Simulation summary

formula; symmetry; case; theory; remark; result
nickel(II) sulfate (NiSO4); #11; at 300 K; r2SCAN+U+rVV10; -; "κph ∥ a 10 W/m-K; lattice contribution to the b-axis thermal conductivity 6.0 W/m-K; lattice thermal conductivity κl in the c direction 2.2 W/m-K"
ordered HgTe0.25Se0.5S0.25; #121; -; r2SCAN+rVV10; "has imaginary modes; may be too low, without LO-TO splitting"; maximum phonon wavenumber 252 1/cm